First-principles data

When tetragonal Mn2FeGa in #139 is calculated with DFT-r2SCAN, the formation energy is -0.1 eV/atom. When Sr2CoTeSe5 in P1 is calculated with DFT-r2SCAN, the volume is 28 Å³/atom. When tetragonal AlBO3 (aluminum orthoborate) in #119 is calculated with DFT-r2SCAN, the formation energy is -2.8 eV/atom. We ran DFT-r2SCAN on HgZnI2 in I-4m2 and found that its density is 5.68 g/cm³, its energy above competing phases is 63 meV/atom and its cohesive energy is 1.58 eV/atom. When monoclinic Ni2NbSi in #4 is calculated with DFT-r2SCAN, the formation energy is -0.6 eV/atom. We ran r²SCAN+rVV10 on the (001) face of tetragonal Fr2SrCdAt6 in #87 and found that its surface energy is 0.2 J/m2. When monoclinic NaCdInBi2 in #10 is calculated with r²SCAN+rVV10, the magnetic moment is 0.0 μB/atom. We ran DFT-r2SCAN on Fe3Sn in Pm-3m and found that its shear modulus is 67 GPa and its Young's modulus is 174 GPa. When rhombohedral ZrTaN3 in #148 is calculated with DFT-r2SCAN, the magnetic moment is 0.0 μB/atom. When cubic MgMn2Zn in #225 is calculated with DFT-r2SCAN, the bulk modulus is 72 GPa. We ran DFT-r2SCAN on Sr3LaWN5 in P1 and found that its magnetic moment is 0.0 μB/atom. When monoclinic CoGaTaS5 in #12 is calculated with r²SCAN+rVV10, the formation energy is -0.8 eV/atom.